RPBE on rescaled r²SCAN geometries predicts that a freestanding NW (wire axis ∥ [100], D = 0.59 nm) of orthorhombic ZrSi2 (#63) (6 atoms per repeat, as Zr2Si4) has a DOS at E_F of 0.750 states/(eV atom).
r²SCAN predicts that an In atom (bonded to 6 O; 3.89 Å from the defect) at an O vacancy (charge 0; the missing O was bonded to 4 In; nearest metals In at 1.6 Å, In at 2.2 Å, In at 2.2 Å, In at 2.6 Å and In at 3.6 Å) in amorphous In-Ga oxide (In:Ga = 2:1) (remark: such values missed their lab check, which had only other elements; a learned potential made the glass) has an indium-115 quadrupolar coupling C_Q of -115 MHz and an electric field gradient asymmetry parameter of 0.80.